LDA run on orthorhombic ZnVNb4 (space group Amm2) (remark: doubtful: it includes the strain energy of another functional's geometry) finished: energy of mixing from V5Zn and Nb5Zn in the Cmmm structure = 29.21 meV/atom